## AgCuPdF6 in No. 102
r²SCAN+U results
number of 2p electrons per fluorine atom in filled states: 5.7
mean energy of the filled fluorine 2p states measured from the Fermi level: -4.48 eV